{"formula": "Ta6Nb3Te2S3", "sg": "P21/m", "xc": "r2SCAN+rVV10", "second-highest principal plasma energy divided by the highest": 0.85, "integrated solar absorptance A_sol of an optically flat surface [%]": 45}
{"formula": "MgAg6Sn", "sg": "P4/mmm", "xc": "r2SCAN meta-GGA", "second-highest principal plasma energy divided by the highest": 0.94, "integrated solar absorptance A_sol of an optically flat surface [%]": 22, "light transmittance τv of a layer of thickness 10 nm under daylight illumination [%]": 32, "plasmonic figure of merit −ε′/ε″ at 633 nm": 1.53, "power reflection coefficient at 633 nm [%]": 78, "polarised reflectance contrast ΔR at 633 nm [points]": 9}
{"formula": "Pt5AlP", "sg": "P4/mmm", "xc": "r2SCAN meta-GGA", "second-highest principal plasma energy divided by the highest": 0.82, "integrated solar absorptance A_sol of an optically flat surface [%]": 41, "light transmittance τv of a layer of thickness 10 nm under daylight illumination [%]": 13, "plasmonic figure of merit −ε′/ε″ at 633 nm": 0.00, "power reflection coefficient at 633 nm [%]": 62, "polarised reflectance contrast ΔR at 633 nm [points]": 5}
{"formula": "Ho2HgPb3", "sg": "Cmmm", "xc": "r2SCAN meta-GGA", "second-highest principal plasma energy divided by the highest": 0.88, "integrated solar absorptance A_sol of an optically flat surface [%]": 34, "light transmittance τv of a layer of thickness 10 nm under daylight illumination [%]": 22, "plasmonic figure of merit −ε′/ε″ at 633 nm": 0.48, "power reflection coefficient at 633 nm [%]": 65, "polarised reflectance contrast ΔR at 633 nm [points]": 9}
{"formula": "Sr2CoOsO6", "sg": "I4/m", "xc": "r2SCAN meta-GGA", "second-highest principal plasma energy divided by the highest": 0.36, "integrated solar absorptance A_sol of an optically flat surface [%]": 72, "light transmittance τv of a layer of thickness 10 nm under daylight illumination [%]": 73, "plasmonic figure of merit −ε′/ε″ at 633 nm": 0.00, "power reflection coefficient at 633 nm [%]": 25, "imaginary part of the interband dielectric function averaged over 800–2500 nm": 5.6}
{"formula": "Sr2NiNbO6", "sg": "I4/m", "xc": "r2SCAN meta-GGA", "second-highest principal plasma energy divided by the highest": 1, "integrated solar absorptance A_sol of an optically flat surface [%]": 82, "light transmittance τv of a layer of thickness 10 nm under daylight illumination [%]": 84, "plasmonic figure of merit −ε′/ε″ at 633 nm": 0.00, "power reflection coefficient at 633 nm [%]": 14, "polarised reflectance contrast ΔR at 633 nm [points]": 1}
{"formula": "Mo3Se4", "sg": "R-3", "xc": "r2SCAN meta-GGA", "second-highest principal plasma energy divided by the highest": 1, "integrated solar absorptance A_sol of an optically flat surface [%]": 63, "light transmittance τv of a layer of thickness 200 nm under daylight illumination [%]": 0.00, "plasmonic figure of merit −ε′/ε″ at 555 nm": 0.00, "power reflection coefficient at 555 nm [%]": 38, "polarised reflectance contrast ΔR at 555 nm [points]": 2}
{"formula": "HoRuGa3", "sg": "Pm-3m", "xc": "r2SCAN meta-GGA", "second-highest principal plasma energy divided by the highest": 1, "integrated solar absorptance A_sol of an optically flat surface [%]": 46, "light transmittance τv of a layer of thickness 10 nm under daylight illumination [%]": 20, "plasmonic figure of merit −ε′/ε″ at 300 nm": 0.00, "power reflection coefficient at 300 nm [%]": 48, "polarised reflectance contrast ΔR at 300 nm [points]": 0}
{"formula": "ScNiGa3", "sg": "Pnma", "xc": "r2SCAN meta-GGA", "second-highest principal plasma energy divided by the highest": 0.59, "integrated solar absorptance A_sol of an optically flat surface [%]": 43, "light transmittance τv of a layer of thickness 200 nm under daylight illumination [%]": 0.00, "plasmonic figure of merit −ε′/ε″ at 555 nm": 0.00, "power reflection coefficient at 555 nm [%]": 49, "polarised reflectance contrast ΔR at 555 nm [points]": 4}
{"formula": "Pt5Cu2Sn", "sg": "Pbam", "xc": "r2SCAN meta-GGA", "second-highest principal plasma energy divided by the highest": 0.92, "integrated solar absorptance A_sol of an optically flat surface [%]": 32, "light transmittance τv of a layer of thickness 10 nm under daylight illumination [%]": 23, "plasmonic figure of merit −ε′/ε″ at 633 nm": 0.59, "power reflection coefficient at 633 nm [%]": 68, "polarised reflectance contrast ΔR at 633 nm [points]": 5}
{"formula": "W2NiP3", "sg": "C2/m", "xc": "r2SCAN meta-GGA", "second-highest principal plasma energy divided by the highest": 0.78, "integrated solar absorptance A_sol of an optically flat surface [%]": 46, "light transmittance τv of a layer of thickness 200 nm under daylight illumination [%]": 0.00, "plasmonic figure of merit −ε′/ε″ at 555 nm": 0.00, "power reflection coefficient at 555 nm [%]": 51, "polarised reflectance contrast ΔR at 555 nm [points]": 2}
{"formula": "Ba2PdGa", "sg": "R3m", "xc": "r2SCAN meta-GGA", "second-highest principal plasma energy divided by the highest": 1, "integrated solar absorptance A_sol of an optically flat surface [%]": 41, "light transmittance τv of a layer of thickness 10 nm under daylight illumination [%]": 54, "plasmonic figure of merit −ε′/ε″ at 633 nm": 0.98, "power reflection coefficient at 633 nm [%]": 63, "polarised reflectance contrast ΔR at 633 nm [points]": 30}
{"formula": "Ti5In2Sn", "sg": "I4/mmm", "xc": "r2SCAN meta-GGA", "second-highest principal plasma energy divided by the highest": 1, "integrated solar absorptance A_sol of an optically flat surface [%]": 44, "light transmittance τv of a layer of thickness 10 nm under daylight illumination [%]": 25, "plasmonic figure of merit −ε′/ε″ at 633 nm": 0.00, "power reflection coefficient at 633 nm [%]": 54, "polarised reflectance contrast ΔR at 633 nm [points]": 1}
{"formula": "Sc5Pt2Bi", "sg": "I4/mcm", "xc": "r2SCAN meta-GGA", "second-highest principal plasma energy divided by the highest": 0.79, "integrated solar absorptance A_sol of an optically flat surface [%]": 48, "light transmittance τv of a layer of thickness 10 nm under daylight illumination [%]": 39, "plasmonic figure of merit −ε′/ε″ at 633 nm": 0.07, "power reflection coefficient at 633 nm [%]": 48, "polarised reflectance contrast ΔR at 633 nm [points]": 3}
{"formula": "MoRuBe", "sg": "Pnma", "xc": "r2SCAN+rVV10", "second-highest principal plasma energy divided by the highest": 0.81, "integrated solar absorptance A_sol of an optically flat surface [%]": 38, "light transmittance τv of a layer of thickness 10 nm under daylight illumination [%]": 8, "plasmonic figure of merit −ε′/ε″ at 633 nm": 0.00, "power reflection coefficient at 633 nm [%]": 63, "polarised reflectance contrast ΔR at 633 nm [points]": 4}
{"formula": "PdCu5Al2", "sg": "P-4m2", "xc": "r2SCAN meta-GGA", "second-highest principal plasma energy divided by the highest": 0.96, "integrated solar absorptance A_sol of an optically flat surface [%]": 21, "light transmittance τv of a layer of thickness 200 nm under daylight illumination [%]": 0.00, "plasmonic figure of merit −ε′/ε″ at 555 nm": 1.41, "power reflection coefficient at 555 nm [%]": 67, "polarised reflectance contrast ΔR at 555 nm [points]": 9}
{"formula": "BaSn3", "sg": "P63/mmc", "xc": "r2SCAN meta-GGA", "second-highest principal plasma energy divided by the highest": 0.32, "integrated solar absorptance A_sol of an optically flat surface [%]": 40, "light transmittance τv of a layer of thickness 10 nm under daylight illumination [%]": 22, "plasmonic figure of merit −ε′/ε″ at 250 nm": 0.69, "power reflection coefficient at 250 nm [%]": 54, "polarised reflectance contrast ΔR at 250 nm [points]": 0}
{"formula": "Ga3Te", "sg": "R-3m", "xc": "r2SCAN+rVV10", "second-highest principal plasma energy divided by the highest": 0.92, "integrated solar absorptance A_sol of an optically flat surface [%]": 21, "light transmittance τv of a layer of thickness 10 nm under daylight illumination [%]": 14, "plasmonic figure of merit −ε′/ε″ at 633 nm": 1.04, "power reflection coefficient at 633 nm [%]": 79, "polarised reflectance contrast ΔR at 633 nm [points]": 1}
{"formula": "Y4TeS2", "sg": "R-3m", "xc": "r2SCAN+rVV10", "second-highest principal plasma energy divided by the highest": 1, "integrated solar absorptance A_sol of an optically flat surface [%]": 48, "light transmittance τv of a layer of thickness 10 nm under daylight illumination [%]": 36, "plasmonic figure of merit −ε′/ε″ at 633 nm": 0.00, "power reflection coefficient at 633 nm [%]": 50, "polarised reflectance contrast ΔR at 633 nm [points]": 6}
{"formula": "Pd13Zn3", "sg": "Amm2", "xc": "r2SCAN meta-GGA", "second-highest principal plasma energy divided by the highest": 0.96, "integrated solar absorptance A_sol of an optically flat surface [%]": 30, "light transmittance τv of a layer of thickness 10 nm under daylight illumination [%]": 26, "plasmonic figure of merit −ε′/ε″ at 532 nm": 0.60, "power reflection coefficient at 532 nm [%]": 63, "polarised reflectance contrast ΔR at 532 nm [points]": 2}
{"formula": "Na2ZnGe3", "sg": "Cm", "xc": "r2SCAN meta-GGA", "second-highest principal plasma energy divided by the highest": 0.67, "integrated solar absorptance A_sol of an optically flat surface [%]": 52, "light transmittance τv of a layer of thickness 10 nm under daylight illumination [%]": 22, "plasmonic figure of merit −ε′/ε″ at 633 nm": 0.00, "power reflection coefficient at 633 nm [%]": 47, "polarised reflectance contrast ΔR at 633 nm [points]": 9}
{"formula": "Zr3AlO", "sg": "Cmcm", "xc": "r2SCAN meta-GGA", "second-highest principal plasma energy divided by the highest": 0.60, "integrated solar absorptance A_sol of an optically flat surface [%]": 46, "light transmittance τv of a layer of thickness 200 nm under daylight illumination [%]": 0.00, "plasmonic figure of merit −ε′/ε″ at 555 nm": 0.00, "power reflection coefficient at 555 nm [%]": 50, "polarised reflectance contrast ΔR at 555 nm [points]": 10}
{"formula": "Ga8Te", "sg": "I4/mmm", "xc": "r2SCAN meta-GGA", "second-highest principal plasma energy divided by the highest": 0.84, "integrated solar absorptance A_sol of an optically flat surface [%]": 10, "light transmittance τv of a layer of thickness 200 nm under daylight illumination [%]": 0.00, "plasmonic figure of merit −ε′/ε″ at 555 nm": 2.69, "power reflection coefficient at 555 nm [%]": 90, "polarised reflectance contrast ΔR at 555 nm [points]": 6}
{"formula": "Ca8MnFe2N8", "sg": "C2/m", "xc": "r2SCAN meta-GGA", "second-highest principal plasma energy divided by the highest": 0.99, "integrated solar absorptance A_sol of an optically flat surface [%]": 77, "light transmittance τv of a layer of thickness 10 nm under daylight illumination [%]": 72, "plasmonic figure of merit −ε′/ε″ at 633 nm": 0.00, "power reflection coefficient at 633 nm [%]": 19, "polarised reflectance contrast ΔR at 633 nm [points]": 8}